Computed values

Q: What does r²SCAN give for an O atom (bonded to 1 In, 1 Ga and 2 Zn; 2.51 Å from the defect) at an O vacancy with one H 2.9 Å away (charge -1; as H on metal; the missing O was bonded to 2 Ga and 1 Zn; the metals nearest to the vacant site are In at 2.1 Å, In at 2.1 Å, Zn at 2.2 Å, Zn at 3.3 Å and Ga at 3.4 Å) in amorphous oxide with a metal composition of In:Ga:Zn = 2:1:2 (remark: such values missed their lab check; a learned potential made the glass; it may ionize in a larger cell; metals trap two of the electrons, and in HSE06 such forms are almost never as stable as charge +1; includes a lasting rearrangement of the glass)?
A: The ¹⁷O C_Q is 4.17 MHz and the EFG asymmetry parameter η is 0.60.

Task: estimate the r²SCAN result for an O atom (bonded to 1 In, 1 Ga and 1 Zn; 3.68 Å from the defect) at interstitial H (charge +1; as a hydroxyl; nearest metals Ga at 2.4 Å, In at 2.6 Å, Ga at 2.7 Å, Zn at 2.9 Å and Ga at 3.2 Å) in amorphous In-Ga-Zn oxide (In:Ga:Zn = 1:3:2) (remark: such values missed their lab check; a learned potential made the glass).
Answer: ¹⁷O C_Q 5.82 MHz and EFG asymmetry parameter η 0.57

Task: estimate the HSE06 on r2SCAN geometries result for an O atom (bonded to 4 In; 2.44 Å from the defect) at interstitial H (charge -1; as H on metal; nearest metals In at 2.1 Å, In at 2.2 Å, In at 2.4 Å, In at 2.5 Å and In at 3.2 Å) in amorphous form of In2O3 (remark: such values missed their lab check; a learned potential made the glass; usually not the lowest form at this charge; includes a lasting rearrangement of the glass).
Answer: ¹⁷O C_Q 1.94 MHz

Task: estimate the LAK on r2SCAN geometries result for an O atom (bonded to 3 In; 2.44 Å from the defect) at interstitial H (charge +1; as a hydroxyl; nearest metals Ga at 2.4 Å, In at 2.6 Å, In at 2.7 Å, In at 3.4 Å and In at 3.6 Å) in a-In-Ga-O (cation ratio In:Ga = 3:1) (remark: such values missed their lab check; a learned potential made the glass).
Answer: ¹⁷O C_Q 4.10 MHz

Q: What does r²SCAN give for an O atom (bonded to 4 Zn; 3.44 Å from the defect) at interstitial H (charge +1; as a hydroxyl; nearest metals Zn at 2.4 Å, Zn at 2.4 Å, Zn at 2.5 Å, Zn at 2.6 Å and Zn at 2.7 Å) in amorphous In-Zn oxide (In:Zn = 1:5) (remark: such values missed their lab check; a learned potential made the glass; includes a lasting rearrangement of the glass)?
A: The ¹⁷O C_Q is -2.11 MHz and the EFG asymmetry parameter η is 0.46.

Task: estimate the HSE06 on r2SCAN geometries result for an O atom (bonded to 2 In and 1 Ga; 2.89 Å from the defect) at interstitial H (charge -1; as H on metal; nearest metals Ga at 1.7 Å, Ga at 2.0 Å, In at 3.1 Å, In at 3.1 Å and In at 3.3 Å) in a-In-Ga-O (cation ratio In:Ga = 1:1) (remark: such values missed their lab check; a learned potential made the glass; usually not the lowest form at this charge).
Answer: ¹⁷O C_Q 4.95 MHz

Q: What does r²SCAN give for an O atom (bonded to 3 In and 1 Ga; 3.42 Å from the defect) at an O vacancy (charge +2; the missing O was bonded to 1 Ga and 3 Zn; nearest metals Zn at 2.3 Å, Zn at 2.4 Å, Zn at 2.6 Å, Ga at 3.0 Å and Zn at 3.4 Å) in amorphous oxide with a metal composition of In:Ga:Zn = 2:1:3 (remark: such values missed their lab check; a learned potential made the glass)?
A: The ¹⁷O C_Q is -2.76 MHz and the EFG asymmetry parameter η is 0.77.

Task: estimate the HSE06 on r2SCAN geometries result for an O atom (bonded to 4 In; 2.99 Å from the defect) at an O vacancy (charge +2; the missing O was bonded to 2 In and 1 Ga; nearest metals Ga at 2.1 Å, In at 2.4 Å, In at 2.4 Å, In at 3.5 Å and Ga at 3.7 Å) in amorphous oxide with a metal composition of In:Ga:Zn = 3:2:1 (remark: such values missed their lab check; a learned potential made the glass).
Answer: ¹⁷O C_Q -1.64 MHz

Task: estimate the r²SCAN result for an O atom (bonded to 1 In, 2 Ga and 1 Zn; 3.08 Å from the defect) at interstitial H (charge +1; as a hydroxyl; nearest metals Ga at 2.2 Å, Zn at 2.4 Å, Ga at 2.7 Å, In at 2.8 Å and In at 2.9 Å) in amorphous oxide with a metal composition of In:Ga:Zn = 1:4:1 (remark: such values missed their lab check; a learned potential made the glass).
Answer: ¹⁷O C_Q -1.54 MHz and EFG asymmetry parameter η 0.67

Q: What does r²SCAN give for an O atom (bonded to 4 Zn at 1.91 to 2.01 Å) in amorphous oxide with a metal composition of In:Ga:Zn = 5:1:6 (pristine, quenched model 6) (remark: such values missed their lab check; a learned potential made the glass)?
A: The ¹⁷O C_Q is 1.30 MHz and the EFG asymmetry parameter η is 0.60.

Task: estimate the HSE06 on r2SCAN geometries result for an O atom (bonded to 1 Ga and 2 Zn; 2.85 Å from the defect) at an O vacancy (charge +2; the missing O was bonded to 4 Zn; nearest metals Zn at 2.1 Å, Zn at 2.4 Å, Zn at 2.6 Å, Zn at 3.0 Å and Ga at 3.2 Å) in a-Ga-Zn-O (cation ratio Ga:Zn = 1:5) (remark: such values missed their lab check; a learned potential made the glass; includes a lasting rearrangement of the glass).
Answer: ¹⁷O C_Q 5.68 MHz

Q: What does HSE06 on r2SCAN geometries give for an O atom (bonded to 4 Zn; 3.35 Å from the defect) at an O vacancy holding one H (charge -1; as H on metal; the missing O was bonded to 1 In, 1 Ga and 2 Zn; nearest metals Zn at 1.5 Å, Ga at 1.7 Å, Zn at 2.0 Å, In at 2.6 Å and Ga at 3.5 Å) in amorphous oxide with a metal composition of In:Ga:Zn = 1:3:6 (remark: such values missed their lab check; a learned potential made the glass; metals trap two of the electrons, and in HSE06 such forms are almost never as stable as charge +1)?
A: The ¹⁷O C_Q is 1.57 MHz.